compound  symmetry  case  functional  remark  result
ordered Cs<sub>2</sub>K<sub>0.5</sub>Li<sub>0.5</sub>GaF<sub>6</sub>  #166  conduction electrons  HSE06 with spin–orbit coupling  -  S (600 K, doping 1e+18 cm⁻³) -487 uV/K; S (600 K, doping 1e+19 cm⁻³) -292 uV/K; S (600 K, doping 1e+20 cm⁻³) -120 uV/K
ZrSn2Se4  Pbam  electrons  HSE06 with spin–orbit coupling  -  S (600 K, doping 1e+18 cm⁻³) -668 uV/K; S (600 K, doping 1e+19 cm⁻³) -470 uV/K; S (600 K, doping 1e+20 cm⁻³) -271 uV/K; S (600 K, doping 1e+21 cm⁻³) -74 uV/K
half-Heusler TiIrSb  F-43m  holes  HSE06 with spin–orbit coupling  -  S (600 K, doping 1e+18 cm⁻³) 675 uV/K; S (600 K, doping 1e+19 cm⁻³) 477 uV/K; S (600 K, doping 1e+20 cm⁻³) 285 uV/K; S (600 K, doping 1e+21 cm⁻³) 131 uV/K
monoclinic germanium phosphide  -  conduction electrons  r2SCAN with spin–orbit coupling  The undoped crystal's own electrons and holes change the coefficient by 10 μV/K or more up to 10¹⁹ per cm³ at 900 K, and the second set's often at heavier doping and lower temperature too. Those values hang on the gap, and on giving electrons and holes the same relaxation time. r2SCAN usually makes a gap too narrow. HSE06 gives these bands a gap of 1.10 eV  S (600 K, doping 1e+18 cm⁻³) -620 uV/K; S (600 K, doping 1e+19 cm⁻³) -429 uV/K; S (600 K, doping 1e+20 cm⁻³) -247 uV/K; S (600 K, doping 1e+21 cm⁻³) -116 uV/K
Ba<sub>2</sub>Bi<sub>2</sub>O<sub>5</sub>  #123  p-type conduction  HSE06 with spin–orbit coupling  -  S (600 K, doping 1e+18 cm⁻³) -33 uV/K; S (600 K, doping 1e+19 cm⁻³) -29 uV/K; S (600 K, doping 1e+20 cm⁻³) 14 uV/K
ordered Hg<sub>0.4</sub>Cd<sub>0.4</sub>Zn<sub>0.2</sub>Se  #119  p-type conduction  HSE06 with spin–orbit coupling  -  S (600 K, doping 1e+18 cm⁻³) 578 uV/K; S (600 K, doping 1e+19 cm⁻³) 385 uV/K; S (600 K, doping 1e+20 cm⁻³) 206 uV/K; S (600 K, doping 1e+21 cm⁻³) 75 uV/K
BiSnBS<sub>4</sub>  #4  p-type conduction  r2SCAN with spin–orbit coupling  -  S (600 K, doping 1e+18 cm⁻³) 644 uV/K; S (600 K, doping 1e+19 cm⁻³) 446 uV/K; S (600 K, doping 1e+20 cm⁻³) 249 uV/K; S (600 K, doping 1e+21 cm⁻³) 72 uV/K
indium monotelluride (InTe)  #160  p-type conduction  HSE06 with spin–orbit coupling  -  S (600 K, doping 1e+18 cm⁻³) 445 uV/K; S (600 K, doping 1e+19 cm⁻³) 253 uV/K; S (600 K, doping 1e+20 cm⁻³) 99 uV/K
cesium permanganate (CsMnO<sub>4</sub>)  #62  p-type conduction  HSE06 with spin–orbit coupling  The holes are so heavy that they may hop rather than move in bands, which the calculation assumes  S (600 K, doping 1e+18 cm⁻³) 875 uV/K; S (600 K, doping 1e+19 cm⁻³) 676 uV/K; S (600 K, doping 1e+20 cm⁻³) 478 uV/K; S (600 K, doping 1e+21 cm⁻³) 280 uV/K
ordered HgSe<sub>0.2</sub>S<sub>0.8</sub>  #156  conduction electrons  r2SCAN with spin–orbit coupling  The undoped crystal's own electrons and holes change the coefficient by 10 μV/K or more up to 10¹⁹ per cm³ at 300 K, up to 10¹⁹ at 600 K and up to 10¹⁹ at 900 K, and the second set's often at heavier doping and lower temperature too. Those values hang on the overlap, and on giving electrons and holes the same relaxation time. r2SCAN can close a real gap. HSE06 gives these bands a gap of 0.06 eV  S (600 K, doping 1e+18 cm⁻³) -90 uV/K; S (600 K, doping 1e+19 cm⁻³) -96 uV/K; S (600 K, doping 1e+20 cm⁻³) -42 uV/K
BaGa<sub>2</sub>Te<sub>4</sub>  #66  conduction electrons  r2SCAN with spin–orbit coupling  The undoped crystal's own electrons and holes change the coefficient by 10 μV/K or more up to 10¹⁸ per cm³ at 900 K, and the second set's often at heavier doping and lower temperature too. Those values hang on the gap, and on giving electrons and holes the same relaxation time. r2SCAN usually makes a gap too narrow. HSE06 gives these bands a gap of 0.95 eV  S (600 K, doping 1e+18 cm⁻³) -405 uV/K; S (600 K, doping 1e+19 cm⁻³) -218 uV/K; S (600 K, doping 1e+20 cm⁻³) -76 uV/K
ScSb3Te6  R-3m  electrons  r2SCAN with spin–orbit coupling  The undoped crystal's own electrons and holes change the coefficient by 10 μV/K or more up to 10¹⁸ per cm³ at 600 K and up to 10¹⁹ at 900 K, and the second set's often at heavier doping and lower temperature too. Those values hang on the gap, and on giving electrons and holes the same relaxation time. r2SCAN usually makes a gap too narrow. HSE06 gives these bands a gap of 0.87 eV  S (600 K, doping 1e+18 cm⁻³) -525 uV/K; S (600 K, doping 1e+19 cm⁻³) -416 uV/K; S (600 K, doping 1e+20 cm⁻³) -226 uV/K; S (600 K, doping 1e+21 cm⁻³) -83 uV/K